Computed values

r2SCAN+rVV10 gives O3 adsorbed on Ru(0001)-(2×2)-O with 0.25 ML O in hcp hollows (coverage 0.99 per nm², intact) (remark: a lower site may have been missed; at best metastable, as a reacted form is lower in r2SCAN+rVV10) an E_def(surface) of 0.13 eV, an energy cost of distorting the adsorbate from its free geometry to its adsorbed geometry of 1.11 eV, an interaction term of the adsorption energy, with adsorbate and surface in their deformed geometries of -4.91 eV, a nonlocal correlation contribution to the adsorption energy (dispersion) of -0.30 eV, a ΔZPVE upon adsorption of 0.01 eV and a highest harmonic ν̃ of the adsorbate of 851 cm-1.
r2SCAN+rVV10 predicts that ZrCp(NMe2)3 adsorbed on hydroxylated monoclinic HfO2(-111), with 2.3 terminal OH, 2.3 bridging OH and 2.3 H2O per nm² (coverage 0.76 per nm², intact) has an E_def(surface) of 0.17 eV, an energy cost of distorting the adsorbate from its free geometry to its adsorbed geometry of 0.12 eV, an interaction term of the adsorption energy, with adsorbate and surface in their deformed geometries of -1.32 eV and a nonlocal correlation contribution to the adsorption energy (dispersion) of -0.69 eV.
r2SCAN+rVV10 predicts that AlMe2(OiPr) adsorbed on bare anatase TiO2(101) (coverage 0.86 per nm², intact) has an E_def(surface) of 1.12 eV, an energy cost of distorting the adsorbate from its free geometry to its adsorbed geometry of 1.15 eV, an interaction term of the adsorption energy, with adsorbate and surface in their deformed geometries of -4.94 eV and a nonlocal correlation contribution to the adsorption energy (dispersion) of -0.57 eV.
r2SCAN+rVV10 gives PhSH adsorbed on TiN(111), with a full layer of O in the places of the next N, and H on one O in three (coverage 1.08 per nm², intact) (remark: an idealized termination) an E_def(surface) of 0.03 eV, an energy cost of distorting the adsorbate from its free geometry to its adsorbed geometry of 0.04 eV, an interaction term of the adsorption energy, with adsorbate and surface in their deformed geometries of -0.93 eV and a nonlocal correlation contribution to the adsorption energy (dispersion) of -0.46 eV.
r2SCAN+rVV10 gives TMGa on the bare In0.5Ga0.5As(110) surface (coverage 0.69 per nm², intact) (remark: the alloy is an ordered stand-in; at best metastable, as a reacted form is lower in r2SCAN+rVV10) an E_def(surface) of 0.17 eV, an energy cost of distorting the adsorbate from its free geometry to its adsorbed geometry of 0.51 eV, an interaction term of the adsorption energy, with adsorbate and surface in their deformed geometries of -1.74 eV and a nonlocal correlation contribution to the adsorption energy (dispersion) of -0.35 eV.
r2SCAN+rVV10 predicts that RuCpEt(CO)2 adsorbed on bare Cu(111) (coverage 1.14 per nm², intact) has an E_def(surface) of 0.01 eV, an energy cost of distorting the adsorbate from its free geometry to its adsorbed geometry of 0.03 eV, an interaction term of the adsorption energy, with adsorbate and surface in their deformed geometries of -0.85 eV and a nonlocal correlation contribution to the adsorption energy (dispersion) of -0.59 eV.
r2SCAN+rVV10 predicts that N2 adsorbed on Si(100)-(2×1) with one NH2 and one H per dimer, all NH2 on the same side of the row (coverage 0.85 per nm², intact) has an E_def(surface) of 0.00 eV, an energy cost of distorting the adsorbate from its free geometry to its adsorbed geometry of 0.00 eV, an interaction term of the adsorption energy, with adsorbate and surface in their deformed geometries of -0.10 eV, a nonlocal correlation contribution to the adsorption energy (dispersion) of -0.07 eV, a ΔZPVE upon adsorption of 0.02 eV and a highest harmonic ν̃ of the adsorbate of 2427 cm-1.
r2SCAN+rVV10 gives HNEtMe adsorbed on α-quartz SiO2(0001) with 9.7 geminal silanols per nm² (coverage 0.70 per nm², intact) (remark: at best metastable, as a reacted form is lower in r2SCAN+rVV10) an E_def(surface) of 0.54 eV, an energy cost of distorting the adsorbate from its free geometry to its adsorbed geometry of 0.04 eV, an interaction term of the adsorption energy, with adsorbate and surface in their deformed geometries of -1.37 eV and a nonlocal correlation contribution to the adsorption energy (dispersion) of -0.25 eV.
r2SCAN+rVV10 predicts that AsH2(tBu) adsorbed on hydroxylated α-Al2O3(0001), with 15.3 bridging OH per nm² (coverage 0.73 per nm², intact) has an E_def(surface) of 0.02 eV, an energy cost of distorting the adsorbate from its free geometry to its adsorbed geometry of 0.01 eV, an interaction term of the adsorption energy, with adsorbate and surface in their deformed geometries of -0.54 eV and a nonlocal correlation contribution to the adsorption energy (dispersion) of -0.30 eV.
r2SCAN+rVV10 gives EtOH adsorbed on Ge(100)-(2×1), with one OH and one H on each dimer, and every OH on the same side of the row (coverage 0.78 per nm², intact) an E_def(surface) of 0.06 eV, an energy cost of distorting the adsorbate from its free geometry to its adsorbed geometry of 0.01 eV, an interaction term of the adsorption energy, with adsorbate and surface in their deformed geometries of -0.89 eV and a nonlocal correlation contribution to the adsorption energy (dispersion) of -0.20 eV.
r2SCAN+rVV10 gives N2H4 on Mo(110) precovered with 0.5 ML O in threefold hollow sites, (2×1) cell (coverage 0.89 per nm², intact) an E_def(surface) of 0.35 eV, an energy cost of distorting the adsorbate from its free geometry to its adsorbed geometry of 0.32 eV, an interaction term of the adsorption energy, with adsorbate and surface in their deformed geometries of -2.40 eV, a nonlocal correlation contribution to the adsorption energy (dispersion) of -0.33 eV, a ΔZPVE upon adsorption of 0.10 eV and a highest harmonic ν̃ of the adsorbate of 3494 cm-1.
r2SCAN+rVV10 gives BF3 adsorbed on AlN(0001), with NH2 on three in four of the top Al atoms and NH3 on the rest (coverage 1.00 per nm², intact) (remark: the slab has an unscreened polarization field) an E_def(surface) of 0.82 eV, an energy cost of distorting the adsorbate from its free geometry to its adsorbed geometry of 1.74 eV, an interaction term of the adsorption energy, with adsorbate and surface in their deformed geometries of -3.76 eV, a nonlocal correlation contribution to the adsorption energy (dispersion) of -0.21 eV, a ΔZPVE upon adsorption of 0.03 eV and a highest harmonic ν̃ of the adsorbate of 1123 cm-1.
r2SCAN+rVV10 gives SiHCl3 on bare C-type (bixbyite) Y2O3(111) (coverage 0.52 per nm², intact) (remark: at best metastable, as a reacted form is lower in r2SCAN+rVV10) an E_def(surface) of 0.87 eV, an energy cost of distorting the adsorbate from its free geometry to its adsorbed geometry of 2.64 eV, an interaction term of the adsorption energy, with adsorbate and surface in their deformed geometries of -5.34 eV, a nonlocal correlation contribution to the adsorption energy (dispersion) of -0.36 eV, a ΔZPVE upon adsorption of 0.03 eV and a highest harmonic ν̃ of the adsorbate of 1750 cm-1.
r2SCAN+rVV10 gives freestanding monolayer h-BN with adsorbed BCl3 (coverage 0.74 per nm², intact) an E_def(surface) of 0.00 eV, an energy cost of distorting the adsorbate from its free geometry to its adsorbed geometry of 0.00 eV, an interaction term of the adsorption energy, with adsorbate and surface in their deformed geometries of -0.36 eV, a nonlocal correlation contribution to the adsorption energy (dispersion) of -0.23 eV, a ΔZPVE upon adsorption of 0.01 eV and a highest harmonic ν̃ of the adsorbate of 944 cm-1.
r2SCAN+rVV10 gives SiH(NMe2)3 adsorbed on β-Si3N4(0001) with 6.0 F and 6.0 NH per nm² (coverage 0.67 per nm², intact) an E_def(surface) of 0.01 eV, an energy cost of distorting the adsorbate from its free geometry to its adsorbed geometry of 0.09 eV, an interaction term of the adsorption energy, with adsorbate and surface in their deformed geometries of -0.82 eV and a nonlocal correlation contribution to the adsorption energy (dispersion) of -0.52 eV.
r2SCAN+rVV10 predicts that dicobalt hexacarbonyl tert-butylacetylene adsorbed on a free monolayer of MoS2, with one top S in 16 missing (coverage 0.72 per nm², intact) has an E_def(surface) of 0.00 eV, an energy cost of distorting the adsorbate from its free geometry to its adsorbed geometry of 0.01 eV, an interaction term of the adsorption energy, with adsorbate and surface in their deformed geometries of -0.90 eV and a nonlocal correlation contribution to the adsorption energy (dispersion) of -0.73 eV.